Calculated properties

Within PBEsol, Al2PAs (11-20) in R3m, no. 160 (7.9 Å film) is found to have an IP of 5.6 eV.